Ce-Cu-Pt-In compound Ce4CuPt3In2 (Amm2, #38) by DFT (PBEsol) → ΔH_mix relative to Ce2Pt2In (P4/mbm) and Ce2Cu2In (P4/mbm) -11.30 meV per atom